{"formula": "corundum (Al2O3)", "case": "C_{O}–Cl_{O}, charge 0, spin 1/2, about C1 symmetry, nucleus: Cl with 4 Al at 2.15 to 2.28 Å, part of the defect, 2.62 Å from the atom with the most spin", "xc": "HSE", "CQ(³⁵Cl) [MHz]": 13.1, "EFG asymmetry (Vxx − Vyy)/Vzz": 0.55, "∫(ρ↑ − ρ↓) dV over the atom's Voronoi cell [electrons]": 0.058, "PAW-sphere s spin population of the atom [electrons]": 0.007, "p-orbital spin population in the atom's PAW sphere [electrons]": 0.025, "d-orbital spin population in the atom's PAW sphere [electrons]": 0.012}